Computed values

HfW4Se10 (P-3m1); HSE (remark: doubtful: it includes the strain energy of another functional's geometry); enthalpy of formation -0.5 eV atom⁻¹
GePb2C2Sn (P3m1); PET-OMat-S (machine-learned potential); elastic stiffness c44 2.92 GPa; ν_H 0.384
RbAgSeTe2 (C2/c); r²SCAN; min. optical phonon freq. at Γ (imag. as negative) 24.64 cm^-1
Ir3WO8 (Immm); HSE; atomic volume 11 Å³ per atom